First-principles data

## Cu5O4Tl3 in Cm, no. 8
rSCAN results
remark: doubtful: it includes the strain energy of another functional's geometry
formation energy from the elements: -0.52 eV atom⁻¹

## CaLi4MgSn2 in R-3m, no. 166
MACE-MPA-0 (machine-learned potential) results
formation energy from the elements: -0.41 eV atom⁻¹